Computed values

| crystal | symmetry | system | theory | remark | result |
|---|---|---|---|---|---|
| GeSSe | - | sheet | DFT (PBE) | - | energy of formation -0.1 eV per atom |
| Cr3WSb4 | P2/m | - | DFT (PBEsol) | - | volume 20 Å³ per atom |
| Ru2ZrN3 | I4/mmm | - | DFT (PBEsol) | - | net moment 0.2 μB per atom |
| GeScGaTe4 | I-4m2 | - | PET-MAD-S 1.6 (machine-learned potential) | - | energy of formation -0.5 eV per atom |
| Zr3S2Se4 | P-3m1 | cell parameters taken from Sn3S2Se4 | r²SCAN+D3(BJ) | - | hole mass (harmonic mean over directions) 0.297 m_e |
| scandium tantalate (ScTaO4) | Cmc21 | P = 10 GPa | DFT (PBEsol) | - | longest distance from O to its first shell of neighbours 2.160 Å; change in volume -8.259 % |
| MgCdGe2O6 | Pmn21 | on the lattice of MgCdSn2O6 | DFT (PBE) | - | mean electron mass 0.18 electron masses |
| hexagonal sodium bismuthide | P63/mmc | - | SevenNet-0 (machine-learned potential) | without LO-TO splitting | top optical phonon 148 cm⁻¹ |